Calculated properties

compound; symmetry; method; volume [Å³/atom]
RbSbTe2; R3m; OFR2; 36.4